Within VASP (PBEsol, Makov-Payne), oxygen in Al24Ga24N48 is found to have a (+/−) depth of -0.345 eV, a correlation energy U of 0.775 eV and an optical ionisation energy of 0.868 eV.